First-principles data

MACE-MPA-0+D3(BJ) (machine-learned potential) gives Be$_{4}$Hg$_{2}$Zn$_{2}$Te$_{5}$Se$_{3}$ (Cm) an enthalpy of formation of -0.3 eV/atom.
OFR2 predicts that WTiO$_{4}$ (I4$_{1}$md) (remark: doubtful: it includes the strain energy of another functional's geometry) has an enthalpy of formation of -2.5 eV/atom.